Computed values

With HSE06, we obtain for neutral hydrogen at an interstitial site in intermetallic MoGa3 (No. 136) (periodic cell with 32 atoms) a theoretical widest gap near the Fermi level of 0.402 eV and a theoretical gap between filled and empty levels of 0.000 eV.
Calculations on a neutral vacant osmium site in Sr2OsH6 (strontium osmium hydride) (No. 225) (periodic cell with 72 atoms) with HSE06 yield a theoretical widest gap near the Fermi level of 2.995 eV, a theoretical gap between filled and empty levels of 0.000 eV, a net spin moment of the cell of 2 μB and a largest spin moment on one atom of 0.171 μB.